Computed values

ferroelectric Pca2_1 Hf0.5Zr0.5O2(001) film sandwiched between Ta-terminated TaN(111) electrodes under short-circuit conditions, 8 cation planes thick, ordered alloy, rock-salt TaN strained to fit the film, abrupt single-domain model, polarization counted from cubic fluorite, with 1 O added for each outermost cation at its top interface, polarized away from the top interface, at the interface that the polarization points away from | r2SCAN+rVV10 (remark: not checked against measurements) | density of atomic contacts across the interface between film-side Zr and electrode-side Ta: 11.4 per nm² | minimum Zr(film)–Ta(electrode) interatomic distance d_min: 3.07 angstrom | average Zr(film)–Ta(electrode) bond length: 3.58 angstrom